{"compound": "Cs2Te3", "space_group": "Cmc21", "method": "r2SCAN", "bulk elastic modulus [GPa]": 11}
{"compound": "BeLu2O4", "space_group": "Pnma", "method": "r2SCAN", "bulk elastic modulus [GPa]": 135}
{"compound": "ZrAuGa", "space_group": "P-6m2", "method": "r2SCAN", "bulk elastic modulus [GPa]": 138}
{"compound": "Ge3NbTa4", "space_group": "I4/mcm", "method": "r2SCAN", "bulk elastic modulus [GPa]": 210}
{"compound": "Ca4N4Ru", "space_group": "P-1", "method": "r2SCAN", "bulk elastic modulus [GPa]": 99}
{"compound": "Ag2CdSSiTe3", "space_group": "Cm", "method": "r2SCAN", "bulk elastic modulus [GPa]": 46}
{"compound": "ilmenite-type silver bismuthate", "method": "r2SCAN", "bulk elastic modulus [GPa]": 91}
{"compound": "AsPRu", "space_group": "P2/m", "method": "r2SCAN+rVV10", "bulk elastic modulus [GPa]": 184}
{"compound": "AlY5", "space_group": "C2/m", "method": "r2SCAN+rVV10", "bulk elastic modulus [GPa]": 45}
{"compound": "Al2P4Sr3", "space_group": "C2/c", "method": "r2SCAN", "bulk elastic modulus [GPa]": 56}
{"compound": "AlGaN2", "space_group": "Pna21", "method": "r2SCAN+rVV10", "bulk elastic modulus [GPa]": 207}
{"compound": "2H-WTe2", "space_group": "P63/mmc", "method": "r2SCAN+rVV10", "bulk elastic modulus [GPa]": 41}
{"compound": "PtSeSn", "space_group": "P213", "method": "r2SCAN+rVV10", "bulk elastic modulus [GPa]": 122}
{"compound": "AuPt2Zn4", "space_group": "Cmmm", "method": "r2SCAN", "bulk elastic modulus [GPa]": 145}
{"compound": "fresnoite (Ba2O8Si2Ti)", "method": "r2SCAN+U", "bulk elastic modulus [GPa]": 90, "measured": "bulk modulus = 56.9 GPa (fresnoite, single crystal, 298 K, adiabatic)"}
{"compound": "CoNd2S", "space_group": "Cmcm", "method": "r2SCAN", "bulk elastic modulus [GPa]": 69}
{"compound": "AuCaMg", "space_group": "Pnma", "method": "r2SCAN", "bulk elastic modulus [GPa]": 54}
{"compound": "Tc2TiW", "space_group": "Fm-3m", "method": "r2SCAN", "bulk elastic modulus [GPa]": 276}
{"compound": "NTa2Zr", "space_group": "P4/nmm", "method": "r2SCAN+rVV10", "bulk elastic modulus [GPa]": 220}
{"compound": "Hf2N4Zr", "space_group": "Pnma", "method": "r2SCAN+rVV10", "bulk elastic modulus [GPa]": 221}
{"compound": "Cu6GeS8W", "space_group": "F-43m", "method": "r2SCAN", "bulk elastic modulus [GPa]": 67}
{"compound": "Cu2MgSiTe4", "space_group": "I-42m", "method": "r2SCAN+rVV10", "bulk elastic modulus [GPa]": 55}
{"compound": "Ga10NiY3", "space_group": "Pmmm", "method": "r2SCAN", "bulk elastic modulus [GPa]": 89}
{"compound": "SmTi4N6", "space_group": "Cmcm", "method": "r2SCAN", "bulk elastic modulus [GPa]": 236}
{"compound": "HgNa2SiTe4", "space_group": "I-42m", "method": "r2SCAN", "bulk elastic modulus [GPa]": 23}
{"compound": "F3In2", "space_group": "P21/c", "method": "r2SCAN+rVV10", "bulk elastic modulus [GPa]": 13}
{"compound": "Bi4Te5S", "space_group": "Cm", "method": "r2SCAN+D4", "bulk elastic modulus [GPa]": 26}
{"compound": "AgAlTe2", "space_group": "Ibam", "method": "r2SCAN+rVV10", "bulk elastic modulus [GPa]": 25}
{"compound": "La3V2N6", "space_group": "I4/mmm", "method": "r2SCAN", "bulk elastic modulus [GPa]": 163}
{"compound": "Ba3Al10TiO20", "space_group": "C2/m", "method": "r2SCAN", "bulk elastic modulus [GPa]": 134}
{"compound": "AlTa3", "space_group": "Cmcm", "method": "r2SCAN", "bulk elastic modulus [GPa]": 189}
{"compound": "GeO6V2", "space_group": "P42/mnm", "method": "r2SCAN+U", "bulk elastic modulus [GPa]": 262}